Calculated properties

| crystal | symmetry | case | theory | result | measured |
|---|---|---|---|---|---|
| CdZnO2 | Pmn21 | (010) surface, 18.3 Å film | DFT-LDA | workfunction 5.84 eV | - |
| wurtzite AlN | P63mc | (10-10) surface, 16.2 Å film | r2SCAN meta-GGA | IP 5.81 eV | AlN (P63mc): ionisation energy = 9.5 eV (air-exposed epitaxial film, unchanged after sputter and anneal, synchrotron ARUPS) |